Q: What does r²SCAN+rVV10 give for RbLaMgTe3 (Cmcm)?
A: The rubidium 4p occupation number per atom is 6.0, the Rb 4p-band center vs. VBM (occupied states) is -10.75 eV, the lanthanum 5d occupation number per atom is 1.9, the lanthanum 4f occupation number per atom is 0.2, the La 4f-band center vs. VBM (occupied states) is -0.71 eV and the tellurium 5s occupation number per atom is 1.8.

Q: What does r²SCAN+rVV10 give for In6Te7 (P21/m)?
A: The average Bader charge of In is 0.76 e and the average Bader charge of Te is -0.65 e.

Task: estimate the r2SCAN meta-GGA result for LaPt9In2 (R-3m).
Answer: width of the hyperbolic frequency range 0.00 eV and average interband dielectric loss factor ε″ over the 800–2500 nm band 52

Q: What does r2SCAN meta-GGA give for Ba₂LaAg (P4mm)?
A: The Drude plasma frequency is 2.06 eV, the rms band velocity at the Fermi level is 3.03 ×10⁵ m/s, the figure of merit ρ_0λ is 37.0 ×10⁻¹⁶ Ω m², the lowest Drude plasma frequency is 0.35 eV, the ω_p,max is 2.51 eV and the ρλ product along the best axis is 25.0 ×10⁻¹⁶ Ω m².

Task: estimate the r2SCAN meta-GGA result for Hf₂CuZn (Amm2).
Answer: position of the reflectivity dip 400 nm and reflectance at the dip 33 %

Q: What does r2SCAN meta-GGA give for Ir₃PtGe₄ (Pm)?
A: The average atomic basin volume of iridium from Bader analysis is 18.6 Å^3, the average atomic basin volume of platinum from Bader analysis is 19.0 Å^3 and the average atomic basin volume of germanium from Bader analysis is 12.9 Å^3.

Q: What does r²SCAN+rVV10 give for Ba6N3I2Cl (P-3m1)?
A: The average Bader charge of Ba is 1.34 e, the average Bader charge of N is -1.86 e, the average Bader charge of I is -0.79 e and the average Bader charge of Cl is -0.85 e.

Task: estimate the r2SCAN meta-GGA result for Ba₂PdIn₇ (P4̄m2).
Answer: Drude plasma frequency 4.06 eV, rms band velocity at the Fermi level 6.51 ×10⁵ m/s, figure of merit ρ_0λ 21.4 ×10⁻¹⁶ Ω m², lowest Drude plasma frequency 3.06 eV, ω_p,max 4.47 eV and ρλ product along the best axis 17.5 ×10⁻¹⁶ Ω m²

Task: estimate the r²SCAN+rVV10 shifted to the HSE06 gap result for Rb₄YNp₃S₈ (R3̄m).
Answer: n_⊥c (λ = 589 nm) 2.76 and n (E ∥ c, λ = 589 nm) 2.24

Q: What does r²SCAN+rVV10 give for La₄GaTeSe₂ (P2/m)?
A: The average Bader charge of La is 1.51 e, the average Bader charge of Ga is -1.75 e, the average Bader charge of Te is -1.40 e and the average Bader charge of Se is -1.45 e.

Task: estimate the r2SCAN meta-GGA result for Ba₂Sr₃Al₉ (R3̄m).
Answer: interband imaginary permittivity ε″ at 0.5 eV 33, interband imaginary permittivity ε″ at 0.75 eV 37, interband imaginary permittivity ε″ at 1 eV 32, interband imaginary permittivity ε″ at 1.25 eV 32, interband imaginary permittivity ε″ at 1.5 eV 23 and interband imaginary permittivity ε″ at 2 eV 21

Q: What does r²SCAN+U give for DyCrO4 (I4122)?
A: The K_0 is 144 GPa.

Q: What does r2SCAN meta-GGA give for LuO(OH) (P21/m)?
A: The hydrogen 1s occupation number per atom is 0.3 and the H 1s-band center vs. VBM (occupied states) is -6.24 eV.

Q: What does r2SCAN meta-GGA give for SrCa₂PN (P4/mmm)?
A: The shortest Ca–N bond length is 2.36 Å, the shortest Sr–N bond length is 2.51 Å and the shortest Sr–P bond length is 3.34 Å.

Q: What does r2SCAN meta-GGA give for Li6CuCl8 (I4/mmm)?
A: The hull distance is 15 meV per atom, the cohesive energy per atom is 3.38 eV per atom and the mass density is 2.43 g/cm3.

Task: estimate the r2SCAN meta-GGA result for Au₃Sb₂ (R3̄m).
Answer: interband imaginary permittivity ε″ at 0.5 eV 103, interband imaginary permittivity ε″ at 0.75 eV 89, interband imaginary permittivity ε″ at 1 eV 61, interband imaginary permittivity ε″ at 1.25 eV 44, interband imaginary permittivity ε″ at 1.5 eV 35 and interband imaginary permittivity ε″ at 2 eV 22

Q: What does r2SCAN meta-GGA give for Ti4N3S (P63/mmc)?
A: The reflectivity (450 nm) is 50 %, the reflectivity (550 nm) is 72 %, the reflectivity (633 nm) is 76 % and the reflectivity (650 nm) is 76 %.

Q: What does r2SCAN meta-GGA give for HfZr₆Zn₅ (Immm)?
A: The Re ε_r at 633 nm wavelength is -2.6 and the imaginary part of the dielectric function at 633 nm is 21.

Q: What does r2SCAN meta-GGA give for HfFe4Ga (F-43m)?
A: The shear elastic modulus is 66.9 GPa, the Young's modulus of elasticity is 167 GPa, the Poisson ratio (ν) is 0.25, the mass density is 9.67 g/cm3, the B is 109 GPa and the universal anisotropy factor A_U is 0.71.

Q: What does r2SCAN meta-GGA give for La₂SF₄ (P4₂/mnm)?
A: The in-plane (ab) hole effective mass is 9.9 mₑ and the m*_h,∥c is 1.7 mₑ.

Task: estimate the r2SCAN meta-GGA result for NaAc(CO3)2 (Pmc21).
Answer: pressure derivative of the band gap 58.5 meV/GPa, calculated V(dE_g/dV) -4.06 eV, calculated volume deformation potential of the minimum direct band gap -4.37 eV and B 69.5 GPa

Q: What does r2SCAN meta-GGA give for LaCu₂Al₄Si (Pmm2)?
A: The average atomic basin volume of lanthanum from Bader analysis is 22.0 Å^3, the average atomic basin volume of copper from Bader analysis is 21.0 Å^3, the average atomic basin volume of aluminum from Bader analysis is 14.5 Å^3 and the average atomic basin volume of silicon from Bader analysis is 19.8 Å^3.

Q: What does r²SCAN+rVV10 give for K2AgGeCl5 (Cmc21)?
A: The hull distance is 71 meV per atom, the cohesive energy per atom is 3.19 eV per atom and the mass density is 3.00 g/cm3.

Q: What does r2SCAN meta-GGA give for W₂AlGe₃ (P4mm)?
A: The Re ε_r at 633 nm wavelength is 20 and the imaginary part of the dielectric function at 633 nm is 21.